Calculated properties

| formula | symmetry | system | functional | result |
|---|---|---|---|---|
| BeLiP(0001) | P6₃mc, No. 186 | - | r2SCAN+rVV10 | surface energy 0.72 J/m² |
| MgCuP | F-43m | (110) surface | r2SCAN | surface energy 0.82 J/m² |
| PbCsSb | P3m1, No. 156 | temperature: 600, bands: hse06, carriers: holes, doping: 19 | phonons at Γ and the response to a field (r2SCAN+rVV10) | static permittivity, as AMSET was given it 14.2; polar phonon's effective energy 11 meV |
| AlScO₃ | Cmc2₁, No. 36 | - | r2SCAN | net moment 0.00 μB per atom |